| formula | space group | case | functional | HSE06 mean hole effective mass without spin-orbit coupling [mₑ] |
|---|---|---|---|---|
| barium trisulfide | No. 113 | carriers: holes | HSE06 without spin-orbit coupling, averaged at 300 K, over all directions | 1.574 |